1. silver-arsenic-selenium glass (5 at.% Ag, 43 at.% As and 52 at.% Se): r2SCAN meta-GGA (remark: a learned potential made the glass) low-frequency dielectric constant 15.4